DFT results

LDA predicts that antipolar orthorhombic Pbca HfO₂ (film constrained in plane to the (001) net of the polar phase, biaxially strained by -2%, in its own energetically favored orientation) (remark: not checked against measurements) has a shortest edge of the pseudocubic cell of 4.878 Å, a middle edge of the pseudocubic cell of 5.079 Å and a longest edge of the pseudocubic cell of 5.181 Å.
HSE06 predicts that tetragonal (P42/nmc) ZrO2 with Al on 12.5% of the cation sites and W on 6.25% of the cation sites (stress-free, one quasi-random Zr26Al4W2O64 cell) (remark: not checked against measurements; the tetragonal cell is distorted, and is tetragonal only on average) has a shortest edge of the pseudocubic cell of 5.032 Å, a middle edge of the pseudocubic cell of 5.053 Å and a longest edge of the pseudocubic cell of 5.235 Å.
r²SCAN predicts that silicon-doped tetragonal-phase ZrO₂ (P42/nmc), doping level 6.25% of cation sites (epitaxial constraint: polar phase (001), biaxial strain -3%, orientation of lowest energy for this phase, 1 SQS, Zr₃₀Si₂O₆₄) (remark: not checked against measurements; the tetragonal cell is distorted, and is tetragonal only on average) has a shortest edge of the pseudocubic cell of 4.908 Å, a middle edge of the pseudocubic cell of 5.168 Å and a longest edge of the pseudocubic cell of 5.293 Å.
LDA predicts that the tetragonal (P42/nmc) phase of HfO₂ doped with Sc on 6.25% of cation sites, with 1.56% of the O sites vacant for charge compensation (epitaxial constraint: polar phase (001), biaxial strain -1%, orientation of lowest energy for this phase, 1 SQS, Hf₃₀Sc₂O₆₃) (remark: not checked against measurements) has a shortest edge of the pseudocubic cell of 4.927 Å, a middle edge of the pseudocubic cell of 5.016 Å and a longest edge of the pseudocubic cell of 5.123 Å.
r2SCAN+rVV10 predicts that antipolar orthorhombic (Pbca) ZrO2 with Ge on 6.25% of the cation sites (clamped to the polar phase's (111) plane at +3% biaxial strain, in its own lowest orientation, one quasi-random Zr30Ge2O64 cell) (remark: not checked against measurements) has a shortest edge of the pseudocubic cell of 5.095 Å, a middle edge of the pseudocubic cell of 5.191 Å and a longest edge of the pseudocubic cell of 5.269 Å.
PBEsol gives antipolar orthorhombic (Pbca) Hf0.5Zr0.5O2 with Yb on 6.25% of the cation sites and compensating vacancies on 1.56% of the O sites (stress-free, one quasi-random Hf15Zr15Yb2O63 cell) (remark: not checked against measurements) a shortest edge of the pseudocubic cell of 5.020 Å, a middle edge of the pseudocubic cell of 5.083 Å and a longest edge of the pseudocubic cell of 5.241 Å.
LDA predicts that the tetragonal (P42/nmc) phase of Hf₀.₅Zr₀.₅O₂ doped with Ca on 3.12% of cation sites, with 1.56% of the O sites vacant for charge compensation (relaxed lattice parameters and positions (zero stress), one Zr₁₆Hf₁₅CaO₆₃ SQS, no configurational averaging) (remark: not checked against measurements) has a shortest edge of the pseudocubic cell of 5.026 Å, a middle edge of the pseudocubic cell of 5.027 Å and a longest edge of the pseudocubic cell of 5.098 Å.
r2SCAN+rVV10 predicts that tetragonal (P42/nmc) Hf0.5Zr0.5O2 (clamped to the polar phase's (101) plane at +1% biaxial strain, in its own lowest orientation, one quasi-random Hf16Zr16O64 cell) (remark: not checked against measurements) has a shortest edge of the pseudocubic cell of 5.066 Å, a middle edge of the pseudocubic cell of 5.090 Å and a longest edge of the pseudocubic cell of 5.202 Å.
r²SCAN predicts that orthorhombic antipolar Hf₀.₅Zr₀.₅O₂ (space group No. 61, Pbca) containing calcium on 3.12% of its cation sites and charge-balancing oxygen vacancies on 1.56% of its O sites (epitaxial constraint: polar phase (001), biaxial strain +3%, orientation of lowest energy for this phase, 1 SQS, Zr₁₆Hf₁₅CaO₆₃) (remark: not checked against measurements) has a shortest edge of the pseudocubic cell of 4.922 Å, a middle edge of the pseudocubic cell of 5.207 Å and a longest edge of the pseudocubic cell of 5.427 Å.
PBEsol gives monoclinic P21/c Hf₀.₅Zr₀.₅O₂ with 6.25% cation-site Y doping and 1.56% of O sites vacant for charge compensation (epitaxial constraint: polar phase (001), biaxial strain 0%, orientation of lowest energy for this phase, 1 SQS, Hf₁₅Zr₁₅Y₂O₆₃) (remark: not checked against measurements) a shortest edge of the pseudocubic cell of 5.050 Å, a middle edge of the pseudocubic cell of 5.253 Å and a longest edge of the pseudocubic cell of 5.304 Å.
r²SCAN gives orthorhombic antipolar ZrO₂ (space group No. 61, Pbca) containing barium on 3.12% of its cation sites and charge-balancing oxygen vacancies on 1.56% of its O sites (epitaxial constraint: polar phase (111), biaxial strain +2%, orientation of lowest energy for this phase, 1 SQS, Zr₃₁BaO₆₃) (remark: not checked against measurements) a shortest edge of the pseudocubic cell of 5.113 Å, a middle edge of the pseudocubic cell of 5.168 Å and a longest edge of the pseudocubic cell of 5.341 Å.
PBEsol gives orthorhombic antipolar HfO₂ (space group No. 61, Pbca) containing magnesium on 3.12% of its cation sites and charge-balancing oxygen vacancies on 1.56% of its O sites (epitaxial constraint: polar phase (001), biaxial strain -1%, orientation of lowest energy for this phase, 1 SQS, Hf₃₁MgO₆₃) (remark: not checked against measurements) a shortest edge of the pseudocubic cell of 4.965 Å, a middle edge of the pseudocubic cell of 5.081 Å and a longest edge of the pseudocubic cell of 5.168 Å.
r2SCAN+rVV10 predicts that orthorhombic antipolar Hf₀.₅Zr₀.₅O₂ (space group No. 61, Pbca) containing magnesium on 3.12% of its cation sites and charge-balancing oxygen vacancies on 1.56% of its O sites (epitaxial constraint: polar phase (001), biaxial strain -1%, orientation of lowest energy for this phase, 1 SQS, Zr₁₆Hf₁₅MgO₆₃) (remark: not checked against measurements) has a shortest edge of the pseudocubic cell of 4.988 Å, a middle edge of the pseudocubic cell of 5.101 Å and a longest edge of the pseudocubic cell of 5.189 Å.
LDA predicts that monoclinic P21/c ZrO₂ with 6.25% cation-site Nd doping and 1.56% of O sites vacant for charge compensation (relaxed lattice parameters and positions (zero stress), one Zr₃₀Nd₂O₆₃ SQS, no configurational averaging) (remark: not checked against measurements) has a shortest edge of the pseudocubic cell of 5.108 Å, a middle edge of the pseudocubic cell of 5.212 Å and a longest edge of the pseudocubic cell of 5.252 Å.
r2SCAN+rVV10 gives monoclinic P21/c ZrO₂ with 12.5% cation-site La doping and 3.12% of O sites vacant for charge compensation (epitaxial constraint: polar phase (111), biaxial strain +2%, orientation of lowest energy for this phase, 1 SQS, Zr₂₈La₄O₆₂) (remark: not checked against measurements) a shortest edge of the pseudocubic cell of 5.084 Å, a middle edge of the pseudocubic cell of 5.200 Å and a longest edge of the pseudocubic cell of 5.384 Å.
r²SCAN gives tetragonal (P42/nmc) HfO2 with La on 12.5% of the cation sites, Ce on 6.25% of the cation sites and compensating vacancies on 3.12% of the O sites (stress-free, one quasi-random Hf26La4Ce2O62 cell) (remark: not checked against measurements; the tetragonal cell is distorted, and is tetragonal only on average) a shortest edge of the pseudocubic cell of 5.142 Å, a middle edge of the pseudocubic cell of 5.191 Å and a longest edge of the pseudocubic cell of 5.291 Å.
r²SCAN gives orthorhombic antipolar HfO₂ (space group No. 61, Pbca) containing uncompensated oxygen vacancies on 1.56% of the O sublattice (epitaxially matched to polar-phase (111) at 0% in-plane biaxial strain, oriented to minimize its own energy, Hf₃₂O₆₃ cell) (remark: not checked against measurements) a shortest edge of the pseudocubic cell of 5.014 Å, a middle edge of the pseudocubic cell of 5.054 Å and a longest edge of the pseudocubic cell of 5.234 Å.
PBEsol predicts that orthorhombic antipolar Hf₀.₅Zr₀.₅O₂ (space group No. 61, Pbca) containing scandium on 6.25% of its cation sites and charge-balancing oxygen vacancies on 1.56% of its O sites (epitaxial constraint: polar phase (111), biaxial strain -1%, orientation of lowest energy for this phase, 1 SQS, Hf₁₅Zr₁₅Sc₂O₆₃) (remark: not checked against measurements) has a shortest edge of the pseudocubic cell of 4.990 Å, a middle edge of the pseudocubic cell of 5.060 Å and a longest edge of the pseudocubic cell of 5.204 Å.
PBEsol predicts that monoclinic P21/c Hf₀.₇₅Zr₀.₂₅O₂ with 6.25% cation-site La doping and 1.56% of O sites vacant for charge compensation (relaxed lattice parameters and positions (zero stress), one Hf₂₃Zr₇La₂O₆₃ SQS, no configurational averaging) (remark: not checked against measurements) has a shortest edge of the pseudocubic cell of 5.127 Å, a middle edge of the pseudocubic cell of 5.225 Å and a longest edge of the pseudocubic cell of 5.290 Å.
r2SCAN+rVV10 predicts that tetragonal (P42/nmc) ZrO2 with Y on 6.25% of the cation sites and compensating vacancies on 1.56% of the O sites (clamped to the polar phase's (111) plane at 0% biaxial strain, in its own lowest orientation, one quasi-random Zr30Y2O63 cell) (remark: not checked against measurements) has a shortest edge of the pseudocubic cell of 5.094 Å, a middle edge of the pseudocubic cell of 5.105 Å and a longest edge of the pseudocubic cell of 5.202 Å.
r²SCAN predicts that Ge-doped monoclinic Hf₀.₅Zr₀.₅O₂ (P21/c) with 6.25% of cation sites substituted (epitaxial constraint: polar phase (001), biaxial strain +1%, orientation of lowest energy for this phase, 1 SQS, Hf₁₅Zr₁₅Ge₂O₆₄) (remark: not checked against measurements) has a shortest edge of the pseudocubic cell of 5.079 Å, a middle edge of the pseudocubic cell of 5.145 Å and a longest edge of the pseudocubic cell of 5.355 Å.
PBEsol predicts that tetragonal P42/nmc ZrO₂ with Ga and Nb substituting 12.5% and 12.5% of the cations, respectively (relaxed lattice parameters and positions (zero stress), one Zr₂₄Ga₄Nb₄O₆₄ SQS, no configurational averaging) (remark: not checked against measurements; the tetragonal cell is distorted, and is tetragonal only on average) has a shortest edge of the pseudocubic cell of 5.028 Å, a middle edge of the pseudocubic cell of 5.031 Å and a longest edge of the pseudocubic cell of 5.227 Å.
r²SCAN predicts that monoclinic P21/c Hf₀.₅Zr₀.₅O₂ with 6.25% cation-site Mg doping and 3.12% of O sites vacant for charge compensation (epitaxial constraint: polar phase (111), biaxial strain +2%, orientation of lowest energy for this phase, 1 SQS, Hf₁₅Zr₁₅Mg₂O₆₂) (remark: not checked against measurements) has a shortest edge of the pseudocubic cell of 4.978 Å, a middle edge of the pseudocubic cell of 5.150 Å and a longest edge of the pseudocubic cell of 5.299 Å.
LDA gives orthorhombic antipolar Hf₀.₅Zr₀.₅O₂ (space group No. 61, Pbca) containing lanthanum on 6.25% of its cation sites and charge-balancing oxygen vacancies on 1.56% of its O sites (relaxed lattice parameters and positions (zero stress), one Hf₁₅Zr₁₅La₂O₆₃ SQS, no configurational averaging) (remark: not checked against measurements) a shortest edge of the pseudocubic cell of 4.996 Å, a middle edge of the pseudocubic cell of 5.060 Å and a longest edge of the pseudocubic cell of 5.220 Å.
PBEsol gives antipolar orthorhombic HfO₂ (space group Pbca) in which aluminum and titanium substitute for 6.25% and 3.12% of the cations, respectively, and 1.56% of the oxygen sites are left empty to compensate (relaxed lattice parameters and positions (zero stress), one Hf₂₉Al₂TiO₆₃ SQS, no configurational averaging) (remark: not checked against measurements) a shortest edge of the pseudocubic cell of 4.971 Å, a middle edge of the pseudocubic cell of 5.015 Å and a longest edge of the pseudocubic cell of 5.187 Å.
PBEsol predicts that (Al, Nb) co-doped monoclinic HfO₂ (P21/c) with 6.25% Al and 6.25% Nb on the cation sites (relaxed lattice parameters and positions (zero stress), one Hf₂₈Al₂Nb₂O₆₄ SQS, no configurational averaging) (remark: not checked against measurements) has a shortest edge of the pseudocubic cell of 5.069 Å, a middle edge of the pseudocubic cell of 5.126 Å and a longest edge of the pseudocubic cell of 5.270 Å.
LDA predicts that P42/nmc ZrO₂ containing 3.12 cation% Al, 3.12 cation% Sc and compensating vacancies on 1.56% of O sites (relaxed lattice parameters and positions (zero stress), one Zr₃₀AlScO₆₃ SQS, no configurational averaging) (remark: not checked against measurements) has a shortest edge of the pseudocubic cell of 5.026 Å, a middle edge of the pseudocubic cell of 5.026 Å and a longest edge of the pseudocubic cell of 5.078 Å.
LDA predicts that P42/nmc ZrO₂ containing 3.12 cation% Al, 3.12 cation% Y and compensating vacancies on 1.56% of O sites (relaxed lattice parameters and positions (zero stress), one Zr₃₀AlYO₆₃ SQS, no configurational averaging) (remark: not checked against measurements) has a shortest edge of the pseudocubic cell of 5.032 Å, a middle edge of the pseudocubic cell of 5.036 Å and a longest edge of the pseudocubic cell of 5.100 Å.
r2SCAN+rVV10 gives Y,Nb-codoped polar orthorhombic ZrO₂ (Pca2₁) with 6.25% Y and 6.25% Nb on the cation sites (epitaxial constraint: polar phase (001), biaxial strain 0%, orientation of lowest energy for this phase, 1 SQS, Zr₂₈Y₂Nb₂O₆₄) (remark: not checked against measurements) a shortest edge of the pseudocubic cell of 5.069 Å, a middle edge of the pseudocubic cell of 5.092 Å and a longest edge of the pseudocubic cell of 5.276 Å.
r2SCAN+rVV10 gives Hf₀.₅Zr₀.₅O₂ + 6.25 at.% Si (cation basis), orthorhombic Pbca, antipolar (epitaxial constraint: polar phase (001), biaxial strain +3%, orientation of lowest energy for this phase, 1 SQS, Hf₁₅Zr₁₅Si₂O₆₄) (remark: not checked against measurements) a shortest edge of the pseudocubic cell of 4.875 Å, a middle edge of the pseudocubic cell of 5.173 Å and a longest edge of the pseudocubic cell of 5.453 Å.
r²SCAN gives (La, Nb) co-doped monoclinic HfO₂ (P21/c) with 6.25% La and 6.25% Nb on the cation sites (epitaxial constraint: polar phase (001), biaxial strain 0%, orientation of lowest energy for this phase, 1 SQS, Hf₂₈La₂Nb₂O₆₄) (remark: not checked against measurements) a shortest edge of the pseudocubic cell of 5.070 Å, a middle edge of the pseudocubic cell of 5.276 Å and a longest edge of the pseudocubic cell of 5.304 Å.
r²SCAN predicts that antipolar orthorhombic (Pbca) Hf₀.₅Zr₀.₅O₂ co-doped with 6.25 cat.% Ca and 6.25 cat.% W (relaxed lattice parameters and positions (zero stress), one Hf₁₄Zr₁₄Ca₂W₂O₆₄ SQS, no configurational averaging) (remark: not checked against measurements) has a shortest edge of the pseudocubic cell of 5.034 Å, a middle edge of the pseudocubic cell of 5.092 Å and a longest edge of the pseudocubic cell of 5.246 Å.